Computed values

At the HSE06 + spin-orbit coupling level, holes in Ca2MgSbN (P4/mmm) shows a Seebeck coefficient at 300 K (doping 1e+18 per cm³) of 95 μV/K, a Seebeck coefficient at 300 K (doping 1e+19 per cm³) of 157 μV/K and a Seebeck coefficient at 300 K (doping 1e+20 per cm³) of 46 μV/K.

At the HSE06 + spin-orbit coupling level, holes in La2MoO6 (I41/acd) shows a Seebeck coefficient at 300 K (doping 1e+18 per cm³) of 751 μV/K, a Seebeck coefficient at 300 K (doping 1e+19 per cm³) of 553 μV/K, a Seebeck coefficient at 300 K (doping 1e+20 per cm³) of 355 μV/K and a Seebeck coefficient at 300 K (doping 1e+21 per cm³) of 162 μV/K.

According to HSE06 + spin-orbit coupling, holes in In2GaAs3 (I-4m2) has a Seebeck coefficient at 300 K (doping 1e+18 per cm³) of 397 μV/K, a Seebeck coefficient at 300 K (doping 1e+19 per cm³) of 228 μV/K, a Seebeck coefficient at 300 K (doping 1e+20 per cm³) of 97 μV/K and a Seebeck coefficient at 300 K (doping 1e+21 per cm³) of 39 μV/K.

At the r2SCAN + spin-orbit coupling level, holes in wurtzite ZnO (P63mc) (remark: The undoped crystal's own electrons and holes change the coefficient by 10 μV/K or more up to 10¹⁸ per cm³ at 900 K, and the second set's often at heavier doping and lower temperature too. Those values hang on the gap, and on giving electrons and holes the same relaxation time. r2SCAN usually makes a gap too narrow. HSE06 gives these bands a gap of 2.52 eV) shows a Seebeck coefficient at 300 K (doping 1e+18 per cm³) of 626 μV/K, a Seebeck coefficient at 300 K (doping 1e+19 per cm³) of 430 μV/K, a Seebeck coefficient at 300 K (doping 1e+20 per cm³) of 243 μV/K and a Seebeck coefficient at 300 K (doping 1e+21 per cm³) of 98 μV/K.

According to r2SCAN + spin-orbit coupling, holes in Bi2O2(SO4) (C2/c) has a Seebeck coefficient at 300 K (doping 1e+18 per cm³) of 620 μV/K, a Seebeck coefficient at 300 K (doping 1e+19 per cm³) of 422 μV/K, a Seebeck coefficient at 300 K (doping 1e+20 per cm³) of 229 μV/K and a Seebeck coefficient at 300 K (doping 1e+21 per cm³) of 67 μV/K.

According to HSE06 + spin-orbit coupling, electrons in RbSc(SeO3)2 (P63mc) has a Seebeck coefficient at 300 K (doping 1e+18 per cm³) of -733 μV/K, a Seebeck coefficient at 300 K (doping 1e+19 per cm³) of -535 μV/K, a Seebeck coefficient at 300 K (doping 1e+20 per cm³) of -338 μV/K and a Seebeck coefficient at 300 K (doping 1e+21 per cm³) of -152 μV/K.

According to r2SCAN + spin-orbit coupling, holes in Ti3Sn2O10 (Cmm2) has a Seebeck coefficient at 300 K (doping 1e+18 per cm³) of 564 μV/K, a Seebeck coefficient at 300 K (doping 1e+19 per cm³) of 367 μV/K, a Seebeck coefficient at 300 K (doping 1e+20 per cm³) of 180 μV/K and a Seebeck coefficient at 300 K (doping 1e+21 per cm³) of 51 μV/K.

At the r2SCAN + spin-orbit coupling level, electrons in CeSiO4 (I41/amd) (remark: The undoped crystal's own electrons and holes change the coefficient by 10 μV/K or more up to 10¹⁸ per cm³ at 900 K, and the second set's often at heavier doping and lower temperature too. Those values hang on the gap, and on giving electrons and holes the same relaxation time. r2SCAN usually makes a gap too narrow. HSE06 gives these bands a gap of 3.09 eV; The electrons are so heavy that they may hop rather than move in bands, which the calculation assumes) shows a Seebeck coefficient at 300 K (doping 1e+18 per cm³) of -852 μV/K, a Seebeck coefficient at 300 K (doping 1e+19 per cm³) of -653 μV/K, a Seebeck coefficient at 300 K (doping 1e+20 per cm³) of -455 μV/K and a Seebeck coefficient at 300 K (doping 1e+21 per cm³) of -256 μV/K.